formula  case  theory  remark  cell length a [Å]  c-axis length [Å]
Zn₀.₆₇Mg₀.₃₃O:Ge with compensating cation vacancies, layered hexagonal with the layers fixed flat, cation-site fractions 2.08% Ge and 2.08% vacant  fully relaxed Zn₃₀Mg₁₆GeO₄₈ supercell, one special quasi-random structure  DFT-r2SCAN  not checked against measurements  3.446  4.342